Calculated properties

ordered CaAs0.5P3.5 [P1] | PET-OMAD-S (machine-learned potential) (remark: without LO-TO splitting) | highest-frequency Γ mode without LO–TO splitting: 459 cm-1
Al4AuCu [I422] | EAM (force field) (remark: without LO-TO splitting) | highest-frequency Γ mode without LO–TO splitting: 260 cm-1
In2SnS [I-42d], +1.5% biaxial strain in the (001) plane | LDA (remark: without LO-TO splitting) | highest-frequency Γ mode without LO–TO splitting: 233 cm-1
Ga2S2Te [Cc], +3% uniaxial strain along [100], other dimensions held | PBEsol (remark: without LO-TO splitting) | highest-frequency Γ mode without LO–TO splitting: 374 cm-1
MgAl2Se4 [I-4] | PET-OMat-S (machine-learned potential) (remark: without LO-TO splitting) | highest-frequency Γ mode without LO–TO splitting: 364 cm-1
CsMg4PAs2 [P4/mmm] | vdW-DF-cx (remark: without LO-TO splitting) | highest-frequency Γ mode without LO–TO splitting: 327 cm-1
CdZn2S3 [Imm2] | r2SCAN (remark: without LO-TO splitting) | highest-frequency Γ mode without LO–TO splitting: 326 cm-1
Mg2Cd5STe6 [R3m] | r2SCAN (remark: without LO-TO splitting) | highest-frequency Γ mode without LO–TO splitting: 361 cm-1
MnGaGe [P4/nmm], -2.4% uniaxial strain along [100] | PBEsol (remark: without LO-TO splitting) | highest-frequency Γ mode without LO–TO splitting: 282 cm-1
CuC4N2H4Cl2 [C2/m], at 1.5 GPa | r2SCAN+D3(BJ) (remark: without LO-TO splitting) | highest-frequency Γ mode without LO–TO splitting: 3252 cm-1
ordered ZnS0.4Te0.6 [I-4m2] | MACE-MPA-0 (machine-learned potential) (remark: without LO-TO splitting) | highest-frequency Γ mode without LO–TO splitting: 252 cm-1
L12 Fe3Ga [Pm-3m], +2% biaxial strain in the (001) plane | vdW-DF2 (remark: without LO-TO splitting) | highest-frequency Γ mode without LO–TO splitting: 261 cm-1
Sc3In2GaN6 [P3m1] | PBEsol (remark: without LO-TO splitting) | highest-frequency Γ mode without LO–TO splitting: 663 cm-1
SrCuAgGeS3Se [P1], at 2 GPa | PBEsol (remark: without LO-TO splitting) | highest-frequency Γ mode without LO–TO splitting: 394 cm-1
Sc4PAsBi2 [P2/m] | PBEsol (remark: without LO-TO splitting) | highest-frequency Γ mode without LO–TO splitting: 300 cm-1
In5P4Sb [Imm2], -3.6% biaxial strain in the (100) plane, other dimensions held | GFN1-xTB (tight binding) (remark: without LO-TO splitting) | highest-frequency Γ mode without LO–TO splitting: 394 cm-1